DFT results

Compound & Symmetry & Case & Functional & Volume [Å^3/atom] \\
\hline
LiZnAuSn & F-43m & P = 1.5 GPa & DFT (PBEsol) & 16.9 \\